r2SCAN+rVV10 predicts that the HgBiCsTe3(021) surface (Cmcm, orthorhombic) has a γ_surf of 0.3 J/m².
derived from HSE06, and from the study of self-trapping (r2SCAN+rVV10, with the carrier's self-interaction removed), with any spin-orbit correction predicts that KLaSiC4N8 (P21212, orthorhombic) has a computed conduction band minimum relative to the small hole polaron level, with any spin-orbit correction to E_g of 4.02 eV.
HSE predicts that Ba3Ti2O7 (I4/mmm) has a computed direct band gap of 3.43 eV.
r²SCAN predicts that Ni15Co4Ta (P4/mmm, tetragonal) (remark: the magnetic order is undecided) has a largest atom-resolved magnetic moment of 2.13 μB, a J_s of 0.00 T, a Fermi-level spin polarization magnitude of 0.00 % and an energy of the lowest non-ferromagnetic order relative to the ferromagnetic state of -2 meV per magnetic atom.
r²SCAN gives Ni3HfGe2 (C2/m, monoclinic) (spin-unpolarized) a formation energy from the elements of -0.5 eV per atom.
r²SCAN predicts that the AlCu8Si2(110) surface (Immm, orthorhombic) has an E_vac − E_F of 4.5 eV.
GGA-PBEsol gives the (011) surface of Hf3InN (Cmcm) an E_vac − E_F of 3.8 eV.
PBE0 gives Sc15MnMg8O32 (C2/m, monoclinic) a cell volume per atom of 12 Å^3/atom.
r2SCAN+rVV10 gives AgGa5O8 (F-43m) a net magnetization of 0.0 μB per atom.
r²SCAN predicts that NbSi2 (Cmcm, orthorhombic) has a formation energy from the elements of -0.4 eV per atom. In experiments on NbSi2 (hexagonal, P6222), the formation enthalpy is -138.1 kJ/mol (298 K).
r2SCAN+rVV10 gives AgAlSnTe4 (I-4) a formation energy from the elements of -0.3 eV per atom.
r²SCAN predicts that Y2InN (Cmcm) has a shear modulus μ of 65 GPa and an E of 157 GPa.
r²SCAN predicts that CuAu-ordered Ga2AsP (P-4m2) has a cell volume per atom of 21 Å^3/atom.
r2SCAN+rVV10 gives NbPtTe5 (Cmcm) a net magnetization of 0.0 μB per atom.
r²SCAN predicts that the CdAg2Sc(211) surface (Fm-3m, cubic) has a γ_surf of 1.2 J/m².
r²SCAN gives ZnSc2O (R-3m, rhombohedral) a formation energy from the elements of -1.7 eV per atom.
r²SCAN predicts that a neutral O vacancy in MnSiO3 (C2/c, monoclinic) (in the oxygen-rich limit) has an energy of formation of 5.5 eV.
r²SCAN predicts that CrGdTeO6 (P-31c, trigonal) has a largest atom-resolved magnetic moment of 6.87 μB, a J_s of 0.00 T and an energy of the lowest non-ferromagnetic order relative to the ferromagnetic state of -5 meV per magnetic atom.
r²SCAN gives the HgSnB2O6(01-12) surface (R-3, rhombohedral) a r2SCAN molecular adsorption energy of H2 of -0.09 eV.
r²SCAN predicts that Au2Mg (I4/mmm, tetragonal) has a net magnetization of 0.0 μB per atom.
r²SCAN predicts that the IrTi3N(011) surface (Cmcm, orthorhombic) has an E_vac − E_F of 3.9 eV.
HSE06 fit to orders predicts that PdFe2MgO6 (R3, rhombohedral) (transition: Néel) has a mean-field Néel temperature T_N from HSE06 energy mapping of 132 K, a Curie-Weiss temperature from HSE06 energy mapping of -10 K, a magnon bandwidth W from a fit to HSE06 energies of magnetic configurations of 19 meV and a HSE06 magnon velocity v_m by the energy-mapping method of 4.5 km s⁻¹.
r²SCAN predicts that Sn2Ir2Sr3 (Pbcm, orthorhombic) has a density of 7.78 g/cc, an energy relative to competing phases of 14 meV atom⁻¹, an E_coh of 4.35 eV per atom and a density of states at the Fermi level of 0.38 per eV per atom.
HSE predicts that Bi2O2S (Pnnm) has a formation energy from the elements of -0.9 eV per atom.
the study of adsorption in HSE06+D4 (starting from r2SCAN's structures) gives the CaTiB2O6(01-12) surface (R-3, rhombohedral) an OH adsorption energy (HSE06+D4) of 2.28 eV.
r²SCAN gives HfCuGa (P63/mmc) a cell volume per atom of 16 Å^3/atom.
r²SCAN gives In3Au2Ca3 (P-62m, hexagonal) a formation energy from the elements of -0.7 eV per atom.
r²SCAN predicts that CdAlAsTe (R3m) has a cell volume per atom of 28 Å^3/atom.
r²SCAN predicts that the Ga2Ag2ZrHf(11-20) surface (P-6m2, hexagonal) has a γ_surf of 1.6 J/m².
r2SCAN+U gives FeMnSiO5 (Pnnm, orthorhombic) a net magnetization of 0.0 μB per atom.
r2SCAN+U predicts that double perovskite MoZnBa2O6 has a formation energy from the elements of -2.6 eV per atom.
band alignment in G0W0 (on r2SCAN's bands) predicts that the antifluorite Mg2Ge(111) surface has an E_vac − E_VBM at the G0W0 level of 3.80 eV.